Simulation summary

derived from displacements and Berry phases for the dielectric response (r²SCAN) predicts that MgMnTe2 (I-42d) has a lowest polar phonon frequency of 183 cm⁻¹.

derived from displacements and Berry phases for the dielectric response (r²SCAN+U) predicts that Al4V2O9 (P-3c1) has a lowest polar phonon frequency of 83 cm⁻¹.

derived from displacements and Berry phases for the dielectric response (r²SCAN+U) predicts that dimanganese silicate (Pnma) has a lowest polar phonon frequency of 162 cm⁻¹.

derived from displacements and Berry phases for the dielectric response (r²SCAN+U+rVV10) gives LuWO4 (P2/c) a lowest polar phonon frequency of 133 cm⁻¹.